Calculated properties

Task: estimate the r²SCAN result for interstitial O near the interface of amorphous ZrO2 on amorphous Al2O3 (2.7 Å into the amorphous Al2O3 from interface 1, bonded to 1 Al + 1 O at charge +2, bonded to 2 Al + 1 Zr at charge -2) (remark: one site in one model; the same calculation in HSE06 missed its lab check).
Answer: +2/0 trap level above the valence band edge of amorphous ZrO₂ 0.54 eV